DFT results

MACE-MPA-0 (machine-learned potential) predicts that Ti2HfSiO8 in Pmm2 has an energy of formation of -3.2 eV/atom.

PBE predicts that beta-moly disilicide in P6_222 has an energy of formation of -0.5 eV/atom. In experiments on MoSi2 (tetragonal, I4/mmm), the formation enthalpy is -131.8 kJ/mol (298 K).

rSCAN predicts that RuAlSc2O6 in R3 (remark: doubtful: it includes the strain energy of another functional's geometry) has an energy of formation of -3.0 eV/atom.

LDA gives SnHfPb2S6 in Pmm2 (remark: doubtful: it includes the strain energy of another functional's geometry) an energy of formation of -0.8 eV/atom.

PET-MAD-S 1.6 (machine-learned potential) predicts that CdSb4 in P21/c has an energy of formation of 0.0 eV/atom.

rev-vdW-DF2 gives Mo3NbS7Se in P3m1 (remark: doubtful: it includes the strain energy of another functional's geometry) an energy of formation of -1.0 eV/atom.

r2SCAN predicts that NbAl3C4 in Cmmm has an energy of formation of 0.1 eV/atom.

PBEsol gives Hf3N4 in I-43d an energy of formation of -1.6 eV/atom.

optB88-vdW predicts that HfCl4 (hafnium(IV) chloride) in P2/c (remark: doubtful: it includes the strain energy of another functional's geometry) has an energy of formation of -2.1 eV/atom. Experimentally, it has a formation enthalpy of -237 kcal/mol (298 K).

PBEsol predicts that trirutile-type lithium hexafluoromolybdate(IV) has an energy of formation of -2.7 eV/atom.

SevenNet-l3i5 (machine-learned potential) predicts that Pb3SnS4 in Cmmm has an energy of formation of -0.5 eV/atom.

WC predicts that L12 AlCu3 (remark: doubtful: it includes the strain energy of another functional's geometry) has an energy of formation of -0.2 eV/atom. Experimentally, AlCu3 (phase not stated) has a formation enthalpy of -16.8 kcal/mol (298 K).

PBEsol predicts that Zr2PbSnO6 in Pmm2 has an energy of formation of -2.5 eV/atom.

MACE-MPA-0 (machine-learned potential) predicts that ordered In0.125Ga0.625Sc0.25N in P-42m has an energy of formation of -0.7 eV/atom.

PET-OMAD-S (machine-learned potential) predicts that GeBi2Ga2Te7 in P-3m1 (remark: doubtful: it includes the strain energy of another functional's geometry) has an energy of formation of -0.1 eV/atom.

PW91 predicts that Al3Ni3WTi in R3m (remark: doubtful: it includes the strain energy of another functional's geometry) has an energy of formation of -0.3 eV/atom.

MACE-MPA-0 (machine-learned potential) predicts that Co6Ta7 in R-3m has an energy of formation of -0.3 eV/atom.

PET-MAD-S 1.6 (machine-learned potential) gives Sn2K2CS in P3m1 an energy of formation of 0.0 eV/atom.

RPBE predicts that InScN2 in P4/mmm has an energy of formation of -0.6 eV/atom.

PBE predicts that MnRu2Nb in Fm-3m has an energy of formation of -0.2 eV/atom.

MACE-MPA-0 (machine-learned potential) predicts that ordered Sc0.5Ga0.25Al0.25N in P3m1 has an energy of formation of -1.3 eV/atom.

LDA predicts that ordered W0.25Mo0.75Te2 in Pmm2 (remark: doubtful: it includes the strain energy of another functional's geometry) has an energy of formation of -0.2 eV/atom.

PBE+D4 predicts that GaAuK2Cl6 in Fm-3m (remark: doubtful: it includes the strain energy of another functional's geometry) has an energy of formation of -1.3 eV/atom.

PBE gives AlMoWTi in F-43m an energy of formation of -0.1 eV/atom.